(100)-oriented tetragonal Sb2 Si1 V4 surface (I4/mcm), V termination above Sb by DFT-r2SCAN -> surface formation energy 1.80 J m-2